Computed values

We ran r2SCAN+SOC on a S_{Se} center (site 1 of 4) in Zn3Ga2Se6 (R3, #146) (1-in-18 replacement) (remark: doubtful: it includes the strain energy of another functional's geometry) and found that its substitutional energy is -0.27 eV.

We ran MS0 on a Mo_{Zr} center in Ba2ScZrO6 (Fm-3m, #225) (1-in-4 replacement) (remark: doubtful: it includes the strain energy of another functional's geometry) and found that its substitutional energy is 0.11 eV.

When a Pd_{Pt} center (site 1 of 3) in BaPt2P3 (P2_1/c, #14) (1-in-8 replacement) is calculated with BEEF-vdW (remark: doubtful: it includes the strain energy of another functional's geometry), the substitutional energy is 0.56 eV.

We ran HSE06 on a Cu_{Pd} center (site 3 of 4) in Pd20Te7 (R-3, #148) (1-in-20 replacement) and found that its substitutional energy is 0.54 eV.

We ran SevenNet-0+D3(BJ) (machine-learned potential) on vanadium at the hafnium position (site 2 of 3) in Hf3ZrS5Se3 (P3m1, #156) (1-in-9 replacement) and found that its substitutional energy is 2.71 eV.

We ran r2SCAN on Mo substituting for W in NbWCr2 (P4/mmm) (1 in 8) and found that its substitutional energy is 0.08 eV.

We ran TM on a Be_{Si} center in C40 tungsten disilicide (1-in-18 replacement) (remark: doubtful: it includes the strain energy of another functional's geometry) and found that its substitutional energy is -0.14 eV.

We ran PET-OMAD-S (machine-learned potential) on Al substituting for Ga in Ca3Mg2Ga (C2/m) (1 in 6) and found that its substitutional energy is 0.52 eV.

When Ba substituting for Rb (site 2 of 2) in CsRb4Br5 (Immm) (1 in 12) is calculated with r2SCAN+D4 (remark: doubtful: it includes the strain energy of another functional's geometry), the substitutional energy is 0.79 eV.

When Nb substituting for Ti in TiTaSn4 (I4/mcm) (1 in 4) is calculated with PBEsol, the substitutional energy is 0.54 eV.

We ran SevenNet-l3i5 (machine-learned potential) on a Pb_{Al} center (site 4 of 4) in Ta2NbAl9 (I4/mmm, #139) (1-in-36 replacement) and found that its substitutional energy is 1.76 eV.

When a Ni_{Fe} center (site 3 of 5) in Fe14AlSi (P4/mmm, #123) (1-in-28 replacement) is calculated with r2SCAN+rVV10 (remark: doubtful: it includes the strain energy of another functional's geometry), the substitutional energy is 0.20 eV.

We ran PET-OMat-S (machine-learned potential) on Au substituting for Pd (site 2 of 3) in Hf4RhPd3 (Pm) (1 in 12) and found that its substitutional energy is 0.34 eV.

We ran optB88-vdW on a Nb_{Ta} center in TaW2Mo (P4/mmm, #123) (1-in-8 replacement) (remark: doubtful: it includes the strain energy of another functional's geometry) and found that its substitutional energy is 0.18 eV.

We ran PET-MAD-S 1.6 (machine-learned potential) on a Te_{P} center (site 2 of 3) in GaAlNP (Cm, #8) (1-in-9 replacement) and found that its substitutional energy is 1.47 eV.

We ran r2SCAN on a Ge_{Sb} center (site 4 of 6) in In5Al3Sb8 (Amm2, #38) (1-in-16 replacement) and found that its substitutional energy is 0.94 eV.